{"compound": "dried amorphous SiO2, with strained, exposed Si and 1.4 free OH per nm²", "system": "C atom (bonded to H, O and 2 C) of intact adsorbed iPrOH, coverage 0.69 per nm²", "method": "r2SCAN ΔSCF on r2SCAN+rVV10 geometries", "remark": "not checked against measurements; one small patch, and a learned potential made the glass; the surface is metastable, as it has a lower form; at best metastable, as a reacted form is lower", "core-level C 1s binding-energy shift (relative to C bonded to H, O and 2 C in gaseous iPrOH) [eV]": 1.37, "initial-state part of the C 1s shift (relative to C bonded to H, O and 2 C in gaseous iPrOH) [eV]": 2.18, "final-state (screening) part of the C 1s shift (relative to C bonded to H, O and 2 C in gaseous iPrOH) [eV]": -0.81}
{"compound": "clean Ru(0001) surface", "system": "C atom (bonded to 3 H and Si; one of 3 alike) of intact adsorbed trimethyl(pyrrolidino)silane, coverage 0.99 per nm²", "method": "PBEsol ΔSCF on r2SCAN+rVV10 geometries", "remark": "not checked against measurements; the hole is probably overscreened in this small cell; a charge-transfer final state, so the main line may lie higher", "core-level C 1s binding-energy shift (relative to C bonded to 3 H and Si in gaseous SiMe3(NC4H8), after adding the adsorbate-free surface's work function) [eV]": 0.53}